[PBEsol] CdP2 (No. 33), Co_P defect (site 2 of 2), 1-in-16 replacement: substitution energy = 2.48 eV
[MACE-MPA-0 (machine-learned potential)] Hf2Fe3Pt (No. 194), Ni_Fe defect, 1-in-18 replacement: substitution energy = -0.14 eV
[rVV10] Ti2Mo2S7Te (P3m1), In substituting for Ti (3-fold site), 1 in 8: substitution energy = 3.01 eV
[BEEF-vdW] LaAuSb (No. 194), Cd_Sb defect, 1-in-12 replacement (remark: doubtful: it includes the strain energy of another functional's geometry): substitution energy = 1.51 eV
[rev-vdW-DF2] TiCu2Al (Fm-3m), Re substituting for Cu, 1 in 16 (remark: doubtful: it includes the strain energy of another functional's geometry): substitution energy = 0.25 eV
[r2SCAN] Zn3Se2Te (No. 44), As_Se defect, 1-in-10 replacement: substitution energy = 1.99 eV
[N12] SrTi2Nb2O6 (No. 65), S_O defect (3-fold site), 1-in-18 replacement (remark: doubtful: it includes the strain energy of another functional's geometry): substitution energy = 3.25 eV
[PBEsol] SrLaNiO4 (Cmcm), Y substituting for La, 1 in 4 (remark: doubtful): substitution energy = 0.11 eV
[PBEsol] Pd13Te3 (No. 227), Se_Te defect (site 1 of 2), 1-in-6 replacement: substitution energy = 0.37 eV
[r2SCAN-L] 2H-NbS2, Ga_Nb defect, 1-in-8 replacement (remark: doubtful: it includes the strain energy of another functional's geometry): substitution energy = 3.73 eV
[PBEsol] Ca2NI (No. 194), Sr_Ca defect, 1-in-16 replacement: substitution energy = 0.29 eV
[HSE06] A15 W, Na_W defect (14-fold site), 1-in-32 replacement: substitution energy = 4.95 eV
[r2SCAN+rVV10] SrAg2S2 (Fddd), La substituting for Sr, 1 in 6: substitution energy = 0.41 eV
[r2SCAN+rVV10] La2YLuO6 (No. 14), Ti_Lu defect, 1-in-4 replacement: substitution energy = 1.85 eV
[r2SCAN] delta′-NbN (P63/mmc), Zn substituting for Nb, 1 in 18: substitution energy = 3.44 eV
[SevenNet-l3i5 (machine-learned potential)] cubic PdSe2, Cr_Pd defect, 1-in-8 replacement: substitution energy = -0.48 eV
[SOGGA11] BaCo2N2 (No. 140), B_N defect, 1-in-12 replacement: substitution energy = 0.93 eV
[PET-MAD-S 1.6 (machine-learned potential)] PbSe2 (No. 205), Cl_Se defect, 1-in-16 replacement: substitution energy = -1.17 eV
[SevenNet-l3i5 (machine-learned potential)] Y6ScInN8 (No. 10), P_N defect (site 3 of 4), 1-in-16 replacement: substitution energy = 1.43 eV
[SevenNet-l3i5 (machine-learned potential)] Nb2AlC MAX phase (P63/mmc), Ru substituting for Al, 1 in 8: substitution energy = 1.25 eV
[TM] SrBi2O6 (No. 162), Ru_Bi defect, 1-in-6 replacement: substitution energy = 0.03 eV
[HSE06] V2GaC MAX phase, Hg_Ga defect, 1-in-8 replacement: substitution energy = 1.22 eV
[r2SCAN] YHf2N3 (C2/m), C substituting for N (site 1 of 2), 1 in 15: substitution energy = 1.52 eV
[r2SCAN+D3(BJ)] B-V2O5 (No. 15), Re_V defect, 1-in-8 replacement: substitution energy = 2.49 eV
[HSE06] ZrNbAlC (No. 186), Mo_Nb defect, 1-in-8 replacement: substitution energy = 1.03 eV
[HSE06] InGa3Se4, Al_Ga defect (site 3 of 3) in a sheet, 1-in-12 replacement (remark: doubtful: it includes the strain energy of another functional's geometry): substitution energy = -0.40 eV
[HSE06] Zr5Al2Sn (Fmmm), Ti substituting for Zr (14-fold site), 1 in 20 (remark: doubtful: this method may have relaxed the cell to another structure than the given one): substitution energy = 0.22 eV
[PET-OMat-S (machine-learned potential)] MgZn7S7Se (No. 156), Br_S defect (site 6 of 7), 1-in-21 replacement: substitution energy = 0.92 eV
[vdW-DF2] Cs2Cd2AsBi (P4mm), Ga substituting for Cd, 1 in 8 (remark: doubtful: it includes the strain energy of another functional's geometry): substitution energy = 0.11 eV
[r2SCAN] HfTi5C3 (No. 12), Sc_Hf defect, 1-in-4 replacement: substitution energy = 0.45 eV
[optB86b-vdW] Ti4C2GeSn (P-6m2), Zn substituting for Sn, 1 in 4 (remark: doubtful: it includes the strain energy of another functional's geometry): substitution energy = 0.08 eV
[r2SCAN] Ta4Nb5 (No. 164), Mn_Ta defect (next to 8 Nb), 1-in-16 replacement: substitution energy = 0.57 eV